When ZnTi$_{2}$N MAX phase (10$\bar{1}$0) (d$_{slab}$ = 10.3 Å) is calculated with r²SCAN, the vacuum work function is 4.01 eV.
When P substituting for O (site 1 of 14) in La2Si2O7 in P1 (1 in 28) is calculated with r²SCAN, the total magnetic moment per cell is 1 μ_B and the maximum atom-resolved spin moment is 0.384 μ_B.
We ran r²SCAN on a cobalt-on-niobium substitution ($\mathrm{Co_{Nb}}$) (site 2 of 2) in hexagonal niobium diselenide (NbSe$_{2}$) in No. 194 (1 in every 12 substituted) and found that its density of electronic states g(E) within roughly 0.4 eV on either side of the Fermi level is 0.463 states/eV per atom, its spin polarization near the Fermi level is 1.97 % and its maximum atom-resolved spin moment is 1.714 μ_B.
When a 2D sheet of monoclinic Mo$_{2}$WNb$_{2}$S$_{10}$ in No. 8 (N = 2 layers) is calculated with OFR2, the density of electronic states g(E) within roughly 0.2 eV on either side of the Fermi level is 0.357 states/eV per atom.
We ran PBEsol on the (11-20) surface of SrLaCu2As2 in P-3m1 (6.2 Å film) and found that its γ$_{surf}$ is 1.16 J/m^2.
When hexagonal GaZn$_{2}$Rh in No. 194 is calculated with PET-OMat-S (machine-learned potential) (remark: without LO-TO splitting), the top zone-centre optical mode is 249 cm^-1.
We ran r²SCAN on the (100) surface of AlB2N2P in I-4m2 (4.5 Å film) and found that its vacuum work function is 4.88 eV.
We ran BEEF-vdW on neutral phosphorus on the gallium site ($\mathrm{P_{Ga}}$) (site 6 of 8) in trigonal ordered GaP$_{0.25}$As$_{0.75}$ in No. 156 (48-atom supercell, referenced to the pure elements) (remark: doubtful: it includes the strain energy of another functional's geometry) and found that its formation energy is 2.47 eV.
We ran PET-OMAD-S (machine-learned potential) on tetragonal In$_{3}$Hf$_{12}$Mg in No. 123 and found that its K$_{0}$ is 92 GPa.
We ran HSE06 on V4CrMn3 in P4/mmm (remark: doubtful: the average over energy may be far from the value at the Fermi level itself, and can even change the other way) and found that its density of electronic states g(E) within roughly 0.4 eV on either side of the Fermi level is 0.378 states/eV per atom.
When a niobium-on-zirconium substitution ($\mathrm{Nb_{Zr}}$) in tetragonal Ga$_{9}$Zr$_{2}$Y in No. 123 (1 in every 4 substituted) is calculated with r²SCAN, the unit-cell edge length a is 4.132 Å, the c is 12.33 Å, the average distance from the dopant site to its 12 nearest neighbors is 2.872 Å and the relative change in volume per atom is -1.059 %.
When rhombohedral Al$_{2}$GaB$_{2}$As$_{5}$ (11$\bar{2}$0) in No. 160 (d$_{slab}$ = 3.8 Å) is calculated with rMS-RPBEl, the ionisation energy is 5.40 eV.
When triclinic VCsSSe$_{2}$ in No. 2 is calculated with PBEsol, the theoretical energy band gap is 0.00 eV.
We ran HSE06 on neutral cadmium on the lead site ($\mathrm{Cd_{Pb}}$) (site 3 of 4) in monoclinic Cd$_{3}$Pb$_{4}$S$_{7}$ in No. 8 (42-atom simulation cell) and found that its theoretical max. energy gap near E$_{F}$ is 1.545 eV and its theoretical energy of the lowest unoccupied state relative to the highest occupied state is 1.545 eV.
When VMo6 in R-3m is calculated with r2SCAN+rVV10, the mean atomic volume is 15.2 A^3/atom.
We ran r2SCAN+rVV10 on Ge substituting for P in CrPS4 in C2/m (1 in 6) and found that its total magnetic moment per cell is 17 μ_B and its maximum atom-resolved spin moment is 2.832 μ_B.